r²SCAN and r²SCAN+rVV10 run on ordered CuAlTe1.5S0.5 (C2) (remark: signs depend on the cell's orientation) finished: electronic term of the EO tensor element r12 = 0.30 pm/V
r²SCAN and r²SCAN+rVV10 run on ordered InSe0.75S0.25 (P63mc) (remark: signs depend on the cell's orientation) finished: electronic term of the EO tensor element r33 = 0.00 pm/V
DFT (r2SCAN) run on GaSi3C3N (Pm) (remark: signs depend on the cell's orientation) finished: electronic term of the EO tensor element r62 = 0.53 pm/V, electronic term of the EO tensor element r53 = 0.51 pm/V, electronic term of the EO tensor element r21 = 0.56 pm/V, electronic term of the EO tensor element r11 = -0.56 pm/V, electronic term of the EO tensor element r33 = -0.15 pm/V, electronic term of the EO tensor element r31 = 0.54 pm/V
DFT (r2SCAN) run on CuMg2AlSe4 (I-42m) (remark: signs depend on the cell's orientation) finished: electronic term of the EO tensor element r63 = -0.14 pm/V, electronic term of the EO tensor element r41 = -0.15 pm/V
DFT (r2SCAN) run on Cu2MgSiS4 (Pmn21) (remark: signs depend on the cell's orientation) finished: electronic term of the EO tensor element r33 = 0.03 pm/V
DFT (r2SCAN) run on CuAlTeS (Cc) (remark: signs depend on the cell's orientation) finished: electronic term of the EO tensor element r51 = 0.44 pm/V, electronic term of the EO tensor element r13 = 0.43 pm/V
DFT (r2SCAN) run on IrSbS (Pca21) (remark: signs depend on the cell's orientation) finished: electronic term of the EO tensor element r33 = 0.03 pm/V